At the ωB97M-V/SMD//B3LYP-D4 with no outer waters level, the aqueous [HfCl5(H2O)]⁻ ion (octahedral, singlet) shows an IAO net charge q(Hf) of 1.17 e, an average net charge per Cl ligand from IAO population analysis of -0.48 e, a net charge on the water ligand from IAO population analysis of 0.21 e and a max q_IAO(H) of 0.448 e.
According to harmonic transition-state theory on optB88-vdW//rev-vdW-DF2, the reaction Ru(cymene)* → Ru(cyclo[C(C(CH3)2)CHCHC(CH3)CHCH])* + H* on Ru(10-11) (cymene: p-cymene) (remark: the same calculation in rev-vdW-DF2 missed its lab check on barriers) has a log10(kf/s⁻¹) at 200 °C of 5.0, a log10(kf/s⁻¹) at 300 °C of 6.3, a log10(kf/s⁻¹) at 400 °C of 7.3 and a common logarithm of the rate constant of the back reaction in s⁻¹ per site, at 300 °C and unit coverages of 1.4.
According to transition-state theory on HSE06-D3(BJ)//r2SCAN+rVV10, the reaction C2H5S* + H2 → EtSH + H* at a full inhibitor layer of ethanethiol (bound by EtSH + OH* → C2H5S* + H2O; 4.5 per nm²) on amorphous Al2O3 with 7.2 OH per 100 Å² of surface (1.11 nm² cell, gas at 10 Pa) (remark: r2SCAN+rVV10 missed its lab check on layers' densities and losses; one patch of a glass that a learned potential made; the slab has a lower form) has an Arrhenius-form activation energy for release of the gaseous product from the surface at 250 °C of 0.70 eV and a log10 of the first-order rate constant for desorption of the gaseous product in s⁻¹ at 250 °C of 9.9.
According to GGA-PBEsol, a perovskite (SrTiO3)_4 cell with La occupying 1 and Li occupying 1 of the Sr positions (lowest arrangement found, stress-free, space group Cm) (remark: not checked against measurements) has a frequency of the lowest optical mode at Γ in the 20-atom cell without LO-TO splitting of 60 cm⁻¹ and an ω_max(Γ) (optical modes, 20-atom cell, no LO-TO splitting) of 822 cm⁻¹.
According to B2GP-PLYP-D3(BJ)//ωB97X-D3(BJ), the gas-phase dissociative ionization e⁻ + MgEt(OH) → MgEt⁺ + OH + 2 e⁻ (remark: not checked against measurements) has a thermodynamic energy threshold E_thr at 0 K of 11.08 eV.
At the HSE level, a dangling bond on an N atom bonded to two Al and one Ga, near SiO2/polar-Al0.25Ga0.75N interfaces (1.0 Å into the Al0.25Ga0.75N from interface 2, the N face, (000-1), of Al0.25Ga0.75N against SiO2) (remark: one site in one model; this method failed its lab check on Si and SiC) shows a Fermi level position above the Al0.25Ga0.75N VBM where the stable charge state changes between 0 and -1 of 1.78 eV.
According to transition-state theory on PBE0-D3(BJ), the gas-phase reaction BCl2(NEtMe) → BCl2(NHMe) + C2H4 (remark: not checked against measurements) has a log10 of the first-order rate coefficient at the high-pressure limit, in s⁻¹, at 200 °C of -23.5, a log10 of the first-order rate coefficient at the high-pressure limit, in s⁻¹, at 300 °C of -16.9 and a log10 of the first-order rate coefficient at the high-pressure limit, in s⁻¹, at 400 °C of -12.2.
According to one-shot HSE06 on r2SCAN+rVV10 orbitals and geometries, a slab model of the tetragonal HfO2 (110) surface (P42/nmc, free-standing, 4 cation layers) (indexed on a 3.6 × 3.6 × 5.2 Å cell, bare, held to its symmetry) (remark: not checked against measurements; keeps its phase only while its symmetry is held; the k-mesh can miss a band edge) has an electron affinity E_vac − EC (bulk EC, avg. of both faces) of 2.71 eV.